DFT results

tetragonal GaPdLaN (P4/nmm)
functional: r²SCAN+SOC
volume: 17.6 Å³ per atom